Simulation summary

* Ga4Al4P5As3 in Cm, Si atom occupying a P lattice site (Si_P) (site 2 of 5), sublattice concentration 1/10: DFT (PBEsol) energy of substitution 2.01 eV
* SnSi2 (tin silicide) in Cm, Ga atom occupying a Sn lattice site (Ga_Sn) (site 3 of 4), sublattice concentration 1/12: SevenNet-l3i5 (machine-learned potential) energy of substitution -0.26 eV